An interstitial vanadium atom in diamond cubic silicon (charge +1, spin 2, about D2d symmetry) was studied in PBEsol on HSE06 geometries (remark: the ground state is unsure; not a gapped ground state in this method), where its summed spin population Σρ(Si) equals 1.97 electrons and its summed spin population Σρ(V) equals 2.03 electrons.